- GeSn (Pmma), (0 0 1) facet, H-terminated 18.5 Å slab: optPBE-vdW WF 4.69 eV
- Mg₃Rh₂Zn₄ (C2/m): r²SCAN+SOC calculated band gap Eg 0.00 eV
- CoNb₄P (P4/mcc), tellurium replacing phosphorus, 1/4 substitution: r2SCAN electronic density of states near the Fermi level (within about 0.4 eV) 0.780 states/eV per atom
- Co₂NbSb₂Sc (Pmn2₁): HSE06 lattice constant a 4.209 Å, b-axis lattice constant 8.400 Å, unit-cell parameter c 5.948 Å, volumetric mass density 7.885 g/cm^3, average nearest-neighbor distance ⟨dNN⟩ 2.487 Å, minimum nearest-neighbour distance 2.375 Å
- GeKTe₃ (P-1), (0 0 1) facet, thickness t = 13.0 Å: r²SCAN+rVV10 E_vac − E_CBM 3.15 eV
- B₂La₄N₂O₃ (Cm): PBEsol+D3(BJ) electronic density of states near the Fermi level (within about 0.4 eV) 0.320 states/eV per atom
- AsAu₃Mg₄ (R-3m): r2SCAN electronic density of states near the Fermi level (within about 0.2 eV) 0.278 states/eV per atom
- GeNi₃Pd₂RuSi₂ (Amm2): PBEsol electronic density of states near the Fermi level (within about 0.4 eV) 0.497 states/eV per atom, enthalpy of mixing ΔH_mix from the P-62m end members Pd₃Ni₃GeSi₂ and Ru₃Ni₃GeSi₂ 28.75 meV per atom
- BaCu₅P₂Pd (P4/mmm), arsenic replacing phosphorus, 1/8 substitution: r2SCAN substitution energy 0.22 eV
- Hf4RuRh3 (I4/mmm), (100) surface, 11.3 Å film: r2SCAN WF 4.22 eV
- LaMg₂Pt (Cmcm), lithium replacing magnesium, 1/12 substitution: LDA electronic density of states near the Fermi level (within about 0.4 eV) 0.601 states/eV per atom
- InAl2As3 (Cc), (010) surface, 6.2 Å film: HSE06 calculated band gap Eg 1.10 eV
- Li3Ba2TaN4 (C2/c): HSE06 Ta–neighbour distance averaged over the 4 closest atoms 1.948 Å
- HfZn₃Zr₂ (P4/mmm), (1 1 0) facet, thickness t = 9.3 Å: r2SCAN surface energy σ 1.88 J m⁻²
- CrFeCoGa (F-43m), (110) surface, 4.0 Å film: PBEsol+DMFT largest lasting magnetic moment of any d shell in the paramagnetic regime 0.730 μB, largest instantaneous d-shell moment m_inst 2.195 μB, quasiparticle mass enhancement 1.700
- gamma-nickel orthosilicate, sodium replacing silicon, 1/8 substitution: r2SCAN calculated widest gap in the density of states around EF 1.603 eV, calculated highest occupied to lowest unoccupied eigenvalue gap 0.000 eV